The (11-20) surface of RuIr [P-6m2] (9.6 Å film) was studied in PBE, where its γ_surf equals 3.24 J/m². Neutral F_{i} in monoclinic NaOH (24-atom cell) was studied in PBE+D3(BJ) (remark: doubtful), where its cell spin magnetic moment equals 0.500 μB and its largest local spin magnetic moment μ_spin equals 0.189 μB.